Computed values

GaPt2Sc (P63/mmc); DFT-PBEsol; bulk modulus: 168 GPa
RbLi2PSe2S2 (Fmm2); DFT-PBEsol; bulk modulus: 27 GPa
ordered Ge1.5Sn0.5O3 (R-3); MACE-MPA-0 (machine-learned potential); bulk modulus: 90 GPa
TiAl2SrO6 (R-3); PET-OMat-S (machine-learned potential); bulk modulus: 115 GPa